- Ti3NbFe intermetallic [No. 12]: MACE-MPA-0 (machine-learned potential) formation energy per atom -0.11 eV/atom
- CrAl12 intermetallic [No. 204]: SevenNet-l3i5 (machine-learned potential) longitudinal wave speed cL in a polycrystal 6.727 km/s, aggregate shear-wave velocity VS 3.242 km/s, θD^el 429.1 K
- BiCs2SbO4 [No. 5]: LDA cell volume per atom 22.4 Å³ per atom
- Ta3Pt intermetallic [No. 65], P = 8 GPa: PBEsol cell volume per atom 16.4 Å³ per atom
- In3Ga4AlAs8 [Pm], +2% biaxial strain in the (010) plane, other dimensions held: CAM-B3LYP calculated smallest valence-to-conduction band gap at the same k-point 2.635 eV
- indium gallium phosphide (In6GaP7) [No. 146]: HSE06 calculated smallest valence-to-conduction band gap at the same k-point 1.545 eV
- MoRh6Sn intermetallic [No. 123]: r2SCAN calculated bandgap 0.00 eV
- Ti6RhPd intermetallic [No. 200]: HSE06 calculated bandgap 0.00 eV
- SnCdBeSiP4 [No. 82]: PBEsol+D3(BJ) calculated smallest valence-to-conduction band gap at the same k-point 1.370 eV
- In3NiAl3Ge2 [P-62m]: MACE-MPA-0 (machine-learned potential) bulk modulus B 61 GPa
- CoPt6Ni5 intermetallic [No. 71]: N12 (remark: doubtful: it includes the strain energy of another functional's geometry) formation energy per atom -0.10 eV/atom
- BaAu intermetallic [No. 221]: BEEF-vdW formation energy per atom -0.79 eV/atom
- Ca2Au3Ga intermetallic [No. 166]: PBEsol formation energy per atom -0.65 eV/atom
- Ti2IrGa3 intermetallic [No. 166], at the lattice parameters of Hf2IrGa3: HSE06 electronic DOS in a window of about ±0.2 eV centered on the Fermi energy 0.432 states/eV per atom
- platinum silver selenide (Pt5AgSe) [No. 123]: PBEsol cell volume per atom 16.2 Å³ per atom
- Sr2Co3O5 [Immm]: MACE-MPA-0 (machine-learned potential) cell volume per atom 13.2 Å³ per atom
- ordered Mg0.8Zn0.2S [No. 160], uniaxial [11-20] strain of -0.75%: r2SCAN CBM effective mass 0.27 m0
- scandium lead tantalum oxide (ScPb2TaO6) [No. 87], P = 6 GPa: PBEsol cell volume per atom 12.7 Å³ per atom
- potassium silver gold selenide (K2AgAuSe2) [No. 12]: PBEsol bulk modulus B 16 GPa
- neptunium phosphide (NpP) [No. 187]: AM05 magnetic moment 1.89 μ_B/atom
- Ta3Pd intermetallic [No. 223]: r2SCAN+rVV10 cell volume per atom 17.1 Å³ per atom
- PbSn4SiN2 [No. 10]: r2SCAN bulk modulus B 66 GPa
- Ga3In3PAs5 [No. 146]: r2SCAN0 calculated smallest valence-to-conduction band gap at the same k-point 1.410 eV
- calcium iron copper oxide (Ca3Fe2CuO8) [No. 47]: PBEsol calculated bandgap 0.00 eV